HSE06 ΔSCF predicts that an O atom (bonded to 2 Si at 1.61 to 1.62 Å with an angle of 156°; 3.1 Å from the defect's centre; 2.0 Å into the amorphous SiO2 from the interface at the C face (000-1) of 4H-SiC) at a C dangling bond (backed by three Si) with P in place of the C (charge 0; 0.3 Å into the 4H-SiC from the interface at the C face (000-1) of 4H-SiC) in a stack of SiO2 on the polar faces of 4H-SiC (remark: atoms' shifts narrowly missed their lab check; one small model of the interface) has a defect-induced shift in the O 1s binding energy of the same atom of -0.19 eV.
r²SCAN ΔSCF on r²SCAN+rVV10 geometries predicts that an O atom (in C3NiO3; bonded to C; O-C 1.14 Å) of the adsorbed product of the step Ni(CO)4 → Ni(CO)3* + CO* on adsorbate-free Ir(111) (surface concentration Γ = 0.98 nm⁻²) (remark: not checked against measurements; the product may have lower forms; a charge-transfer final state, so the main line may lie higher) has an O 1s binding energy shift relative to O bonded to C in gas-phase Ni(CO)4 (work function of the adsorbate-free surface added) of -2.23 eV and an O 1s BE shift due to final-state effects, referenced to O bound to C in Ni(CO)4 vapor (WF of the adsorbate-free surface added to the BE) of -2.59 eV.
r²SCAN ΔSCF predicts that the O atom (of those within 4 Å) whose 1s level changes most at an O vacancy holding one H (charge -1; with two electrons trapped on metals) in amorphous phase of In-Ga-Zn-O with 2:1:3 cation stoichiometry (remark: not checked against measurements; a learned potential made the glass; without the cell's charged background, about 0.2 eV higher per unit of positive charge; most sites may ionize in a larger cell; some sites aren't minima in HSE06; some sites include a lasting rearrangement of the glass; most sites are probably less stable than at charge +1) has an O 1s XPS binding-energy shift from the element's mean in the defect-free film (25-site average) of -0.33 eV, a minimum ΔEB(O 1s) over 25 sites, referenced to the mean for O in the defect-free film of -1.12 eV, an O 1s BE shift vs. the defect-free film's O mean (highest of 25 sites) of 0.36 eV, an O 1s XPS binding-energy shift from the element's average in the defect-free film (mean over the 3 sites with a bonding environment of 1 In, 1 Ga and 2 Zn) of 0.20 eV and a mean O 1s binding-energy shift of the 5 sites coordinated by 1 In and 2 Zn, referenced to the mean for O in the defect-free film of -0.68 eV.
HSE06 ΔSCF gives an O atom (bonded to 2 Si at 1.62 to 1.64 Å with an angle of 157°; 1.6 Å from the defect's centre; 0.1 Å into the Si from the Si/SiO2 interface at the channel's upper face) at a Si dangling bond (backed by two Si and one O) (charge 0; spin moment 1 μB; 0.6 Å into the Si from the Si/SiO2 interface at the channel's upper face) in a stack of Al2O3 on SiO2/Si(001) (remark: atoms' shifts narrowly missed their lab check; one small model of the interface; the mean of any spin-split line) a defect-induced shift in the O 1s binding energy of the same atom of -0.09 eV.
HSE06 ΔSCF on r²SCAN geometries predicts that an O atom (neighbours Ga at 1.81 Å (which has 4 O), Ga at 1.87 Å (4 O), In at 2.17 Å (4 O); 2.36 Å from the defect) at interstitial H (charge -1; as H on metal; nearest metals Ga at 1.8 Å, In at 2.0 Å, In at 2.7 Å, Ga at 3.2 Å and In at 3.4 Å) in amorphous indium gallium oxide with an atomic In:Ga ratio of 1:2 (remark: not checked against measurements; a learned potential made the glass; usually not the lowest form at this charge; without the cell's charged background, about 0.2 eV higher per unit of positive charge) has an O 1s core-level shift (CLS) from the mean O binding energy in the pristine film of 0.15 eV.
r²SCAN ΔSCF on HSE06 geometries predicts that an O atom (bonded to 3 Al at 1.77 to 1.92 Å; 5.0 Å into the amorphous Al2O3 from the interface) in a stack of amorphous Al2O3 on amorphous InGaZn4O7 (remark: atoms' shifts narrowly missed their lab check; one small model of the interface) has an EB − ⟨EB⟩ for O 1s (average taken inside the amorphous Al2O3) of -0.36 eV.
HSE06 ΔSCF predicts that an O atom (bonded to 2 Si at 1.62 to 1.65 Å with an angle of 150°; 3.2 Å from the defect's centre; 0.7 Å into the amorphous SiO2 from the interface) at a Si dangling bond (backed by three O) (charge 0; spin moment 1 μB; 3.2 Å into the amorphous SiO2 from the interface) in a stack of SiO2 on Si0.5Ge0.5(001) strained to Si (remark: atoms' shifts narrowly missed their lab check; one small model of the interface; the alloy is an ordered stand-in; the mean of any spin-split line) has a defect-induced shift in the O 1s binding energy of the same atom of -0.01 eV.
PBEsol ΔSCF on HSE06 geometries gives an O atom (bonded to 1 Si at 1.60 Å and 1 Al at 1.68 Å with an angle of 121°; bonded to the added Al; 4.3 Å into the amorphous SiO2 from the interface) at a Si dangling bond (backed by three O) with Al in place of the Si (charge 0; 3.2 Å into the amorphous SiO2 from the interface) in a stack of Si(001)–SiO2 interface (remark: atoms' shifts narrowly missed their lab check; one small model of the interface) an O 1s XPS peak shift toward higher binding energy from the average position inside the amorphous SiO2 before the defect is introduced of -0.72 eV, a ΔE_init(O 1s) relative to the mean binding energy inside defect-free a-SiO2 of -0.54 eV and a ΔBE(O 1s), final-state component, w.r.t. avg. BE inside defect-free a-SiO2 of -0.18 eV.
HSE06 ΔSCF on r²SCAN+rVV10 geometries predicts that an O atom (in C4H13N2OTi; bonded to H and Ti; accepting an H bond from O) of the adsorbed product of the step O-Ti(NMe2)3* + H2O → O-Ti(NMe2)2(OH)* + HNMe2 (earlier: Ti(NMe2)4 binds at O-H and loses NMe2 as HNMe2) on hydroxylated h-La2O3(0001) with 10.0 OH nm⁻² (surface concentration Γ = 0.83 nm⁻²) (remark: not checked against measurements; one of several forms of this termination; the surface is metastable, as it has a lower form; the product may have lower forms; a little less sure, as it converged slowly) has a ΔEB(O 1s) relative to O bound to 2 H in H2O(g) of -5.01 eV.
LAK ΔSCF on r²SCAN geometries gives the O atom (of those within 4 Å) whose 1s level changes most at an O vacancy holding one H (charge +1) in amorphous phase of In-Ga-Zn-O with 1:4:1 cation stoichiometry (remark: not checked against measurements; a learned potential made the glass; without the cell's charged background, about 0.2 eV higher per unit of positive charge; some sites include a lasting rearrangement of the glass) an O 1s XPS binding-energy shift from the element's mean in the defect-free film (24-site average) of 0.38 eV, a minimum ΔEB(O 1s) over 24 sites, referenced to the mean for O in the defect-free film of -0.55 eV, an O 1s BE shift vs. the defect-free film's O mean (highest of 24 sites) of 1.04 eV, a mean O 1s binding-energy shift of the 3 sites coordinated by 2 Ga and 1 Zn, referenced to the mean for O in the defect-free film of -0.13 eV and a mean O 1s core-level binding-energy shift over the 9 sites bonded to 3 Ga (relative to the O mean in the defect-free film) of 0.57 eV.
r²SCAN ΔSCF on HSE06 geometries predicts that an O atom (bonded to 3 Hf at 2.04 to 2.36 Å; 4.7 Å from the defect's centre; 3.3 Å into the amorphous HfO2 from the other interface) at an O vacancy (charge 0; 4.1 Å into the amorphous HfO2 from the interface) in a stack of amorphous Al2O3 capped with amorphous HfO2 (remark: atoms' shifts narrowly missed their lab check; one small model of the interface) has a defect-induced shift in the O 1s binding energy of the same atom of -0.06 eV.
PBEsol ΔSCF on HSE06 geometries predicts that an O atom (bonded to 3 Hf at 2.00 to 2.12 Å; 2.6 Å from the defect's centre; 3.8 Å into the amorphous HfO2 from the interface) at an O vacancy (charge 0; 3.2 Å into the amorphous HfO2 from the interface) in a stack of HfO2 on Si(001) (remark: atoms' shifts narrowly missed their lab check; one small model of the interface) has an O 1s XPS peak shift toward higher binding energy from the average position inside the amorphous HfO2 before the defect is introduced of 0.35 eV, a ΔE_init(O 1s) relative to the mean binding energy inside defect-free a-HfO2 of 0.44 eV and a ΔBE(O 1s), final-state component, w.r.t. avg. BE inside defect-free a-HfO2 of -0.09 eV.
HSE06 ΔSCF gives an O atom (bonded to 4 Hf at 2.05 to 2.80 Å; 3.6 Å from the defect's centre; 3.4 Å into the amorphous HfO2 from the interface) at an O vacancy with added 2 F (charge 0; 0.2 Å into the amorphous HfO2 from the interface) in a stack of amorphous InGa3Zn2O8 capped with amorphous HfO2 (remark: atoms' shifts narrowly missed their lab check; one small model of the interface; includes a wider rearrangement of the stack; a lower structure may be missing) an O 1s XPS peak shift toward higher binding energy from the average position inside the amorphous HfO2 before the defect is introduced of -0.38 eV.
PBEsol ΔSCF on HSE06 geometries gives an O atom (bonded to 2 Al at 1.78 to 1.82 Å and 1 Zn at 1.88 Å; bonded to the added Al; 1.2 Å into the amorphous HfO2 from the interface) at an O vacancy with 2 Al in place of 2 Hf beside it (charge 0; 1.1 Å into the amorphous HfO2 from the interface) in a stack of amorphous HfO2 on amorphous In3GaZn2O8 (remark: atoms' shifts narrowly missed their lab check; one small model of the interface; includes a wider rearrangement of the stack; atoms move off their sites) an O 1s XPS peak shift toward higher binding energy from the average position inside the amorphous HfO2 before the defect is introduced of -0.07 eV, a ΔE_init(O 1s) relative to the mean binding energy inside defect-free a-HfO2 of -0.55 eV and a ΔBE(O 1s), final-state component, w.r.t. avg. BE inside defect-free a-HfO2 of 0.48 eV.
HSE06 ΔSCF on r²SCAN geometries gives an O atom (neighbours In at 2.09 Å (which has 5 O), In at 2.11 Å (6 O), In at 2.28 Å (6 O), In at 2.46 Å (6 O)) in amorphous indium gallium oxide with an atomic In:Ga ratio of 2:1 (defect-free, melt-quenched sample 6) (remark: not checked against measurements; a learned potential made the glass) an O 1s core-level shift (CLS) from the mean O binding energy in the pristine film of -0.53 eV.
LAK ΔSCF on r²SCAN geometries predicts that an O atom (bonded to 1 Si at 1.61 Å and 1 Ti at 1.89 Å with an angle of 116°; 4.2 Å from the defect's centre; 1.9 Å into the amorphous SiO2 from the electrode's outer plane) at La on Si's site (2.9 Å into the amorphous SiO2 from the electrode's outer plane) in a stack of amorphous SiO2 sandwiched between TiN(001) electrodes with 1.7 additional O atoms/nm² (remark: atoms' shifts narrowly missed their lab check; one small model of the interface; atoms move off their sites; the shift's zero is unsure by a few tenths of an eV) has an O 1s XPS chemical shift from the mean binding energy 3–5.5 Å from the metal electrode in defect-free amorphous SiO2 of -2.63 eV.